{"compound": "atomic F on the Pt(111) surface", "system": "the most weakly bound atom of an adsorbed layer of 4.2 F atoms/nm² (2 per cell), with the others left on the surface, most stable site", "method": "rev-vdW-DF2", "vertical position of F above the clean surface's outermost atoms [Å]": 2.00, "distance between F and the closest Pt atom [Å]": 1.97, "distance from F to its nearest F neighbor in the adlayer [Å]": 3.16, "F Bader charge [e]": -0.49}
{"compound": "F at a subsurface interstitial site of FM Co(0001)", "system": "5 F* per cell, areal density 10.5 nm⁻², weakest-binding one moved to its minimum-energy site 2.15–4.3 Å under the surface, other F* staying adsorbed", "method": "rev-vdW-DF2", "remark": "metastable, as a structure with a displaced host atom lies lower", "vertical position of F above the clean surface's outermost atoms [Å]": -3.00, "distance between F and the closest Co atom [Å]": 1.89, "distance from F to its nearest F neighbor in the adlayer [Å]": 5.08, "F Bader charge [e]": -0.72, "change in the slab's magnetic moment [μB]": 3.0}
{"compound": "atomic F on the N-terminated ε-TaN(10-11) surface", "system": "lowest-energy site at a coverage of 1.2 F/nm²", "method": "rev-vdW-DF2", "vertical position of F above the clean surface's outermost atoms [Å]": 1.31, "distance between F and the closest Ta atom [Å]": 1.91, "F Bader charge [e]": -0.67}